Simulation summary

Q: What does r2SCAN+rVV10 give for Y6RuBr10 (P-1)?
A: The ΔE_hull is 4 meV per atom, the cohesive energy is 4.59 eV per atom and the crystallographic density Dx is 4.56 g cm⁻³.